Computed values

Task: estimate the DFT-r2SCAN result for HfSnO4 (Cmmm) (+1% biaxial strain in the (001) plane).
Answer: calculated band gap 2.71 eV